DFT results

With HSE, we obtain for InGa2CrS6 (C2/c) a calculated energy gap of 2.1 eV.
Calculations on Cs2KNp3O12 (R-3m, #166) with r²SCAN yield an electron effective mass in the ab plane of 37 mₑ.
With r²SCAN, we obtain for Mg2Pt5Au (Pbam, #55) an intensity reflection coefficient at 450 nm of 64 %, an intensity reflection coefficient at 550 nm of 69 %, an intensity reflection coefficient at 633 nm of 63 % and an intensity reflection coefficient at 650 nm of 62 %.
Calculations on Hf2N2Se (Immm, #71) with r²SCAN yield an elastic constant C44 of 24.2 GPa, an elastic constant C55 of 66.5 GPa and an elastic constant C66 of 125 GPa.
Calculations on Ni4ZnSn (C2/m, #12) with r²SCAN yield an interband ε_2 at 3 eV of 8.8 and an interband ε_2 at 5 eV of 9.8.
With r²SCAN, we obtain for TiV3Ga2C2 (P3m1, #156) a free-carrier plasma energy without interband screening of 3.01 eV, a smallest principal Drude plasma energy ħω_p of 2.25 eV, a lowest volume plasmon energy E_p of 18.06 eV, an α_s (opaque sample) of 47 %, a luminous transmittance T_lum for a 10 nm thin film of 22 % and a width of the hyperbolic frequency range of 0.00 eV.
Calculations on MgCoF6 (P-31c, #163) with r2SCAN+U yield an electron effective mass in the ab plane of 32 mₑ.
Calculations on Li7SbO6 (R3, #146) with r²SCAN yield a pressure coefficient of the band gap dE_g/dP of 73.0 meV/GPa, a calculated volumetric deformation potential of the energy gap of -7.18 eV, a calculated a_V (lowest direct gap) of -6.44 eV and a bulk modulus −V(∂P/∂V) of 98.4 GPa.
With r2SCAN+U, we obtain for CaNpTiO6 (P-31c) a cell volume per atom of 14 A^3/atom.
Calculations on Ba3Zn4Al2 (C2/m, #12) with r²SCAN yield an average partial charge on barium by Bader partitioning of 1.11 e, an average partial charge on zinc by Bader partitioning of -0.94 e and an average partial charge on aluminum by Bader partitioning of 0.22 e.
Calculations on Sc(SO4)(OH) (C2/c, #15) with r²SCAN yield a distance between the nearest hydrogen and oxygen atoms of 0.97 Å, a distance between the nearest sulfur and oxygen atoms of 1.47 Å and a distance between the nearest scandium and oxygen atoms of 2.07 Å.
With r²SCAN, we obtain for RhPdP (Pnma, #62) a plasma frequency ω_p of 2.53 eV, an RMS Fermi velocity of 4.28 ×10⁵ m/s, an electrical resistivity times electron MFP of 34.9 ×10⁻¹⁶ Ω m², a plasma frequency along the direction where it is lowest of 2.39 eV, a maximum plasma frequency of 2.63 eV and a best-axis ρλ of 30.8 ×10⁻¹⁶ Ω m².